trigonal Cd2S3TeZn2 (space group P3m1), (11-20)-oriented surface, thickness t = 4.0 Å; GGA-PBEsol; electron affinity 3.40 eV
rhombohedral CHfNNb (space group R3m); GGA-PBEsol; density of states within about 0.4 eV of the Fermi level 0.317 states/eV per atom
hexagonal CoRh (space group P6_3/mmc); GGA-PBEsol; bulk modulus 228 GPa
SrAu2O4 (space group I41/a), neutral Sr vacancy, 28-atom cell; GGA-PBEsol; net spin moment of the cell 2.001 μB; largest spin moment on one atom 0.129 μB
PtS2, sheet; r²SCAN; electron affinity 4.60 eV
BiCdClO2, sheet; GGA-PBEsol; ionization energy 6.84 eV
PbSbAsO6 (space group P312); MS2; calculated band gap 2.12 eV
monoclinic CoCuN4Sr4 (space group C2/m), (100)-oriented surface, thickness t = 12.4 Å; r²SCAN; calculated smallest direct gap 0.248 eV
NaAgTiWO6 (space group R3); CHGNet 0.3.0 (machine-learned potential); elastic constant C44 25.89 GPa; highest zone-centre vibration of the computed cell 915.1 cm⁻¹; energy of mixing from Na2TiWO6 and Ag2TiWO6 in the R3 structure -1.821 meV/atom; Poisson's ratio (Hill average) 0.341; longitudinal speed of sound in a polycrystal 4.797 km/s; transverse speed of sound in a polycrystal 2.358 km/s
trigonal S2Se2TaW (space group P3m1), Nb atom occupying a Ta lattice site (next to 3 S and 3 Se), 1 out of 6; PBE+D3(BJ); substitution energy -0.09 eV
monoclinic ordered Ga0.5Al0.5P (space group Cm); GGA-PBEsol; highest zone-centre vibration of the computed cell 439.5 cm⁻¹
Zr2N (space group P42/mnm), (100) surface, 13.4 Å film; LDA; density of states within about 0.2 eV of the Fermi level 0.830 states/eV per atom
antiperovskite AuCa3N, C atom occupying a N lattice site, 25% C substitution; AM05; density of states within about 0.4 eV of the Fermi level 0.541 states/eV per atom
tetragonal CO4Sn (space group I-4), (100)-oriented surface, thickness t = 7.3 Å; PBE+D3; ionization energy 8.09 eV
trigonal ordered HgS0.5Te0.5 (space group P3m1); LDA; calculated band gap 0.00 eV
Pt2Si (space group P-62m), (10-10) surface, 16.9 Å film; LDA; density of states within about 0.2 eV of the Fermi level 0.231 states/eV per atom